DFT results

Formula & System & Method & Remark & ΔE‡ (from the adsorbed state) [eV] & Apparent barrier referenced to separated reactants [eV] & Activation energy of the reverse reaction [eV] & Overall energy barrier (largest rise from any state to a later one) [eV] \\
\hline
clean silicon (001) surface with a 2×1 reconstruction & reaction Ge2H6(g) → Ge2H5* + H* (dissociative adsorption) at neighbouring atoms of two dimers in one row (bare Si and bare Si), 2.36 nm² cell & r2SCAN+rVV10 & this method missed its lab check on barriers & 0.19 & -0.53 & 1.93 & 0.19 \\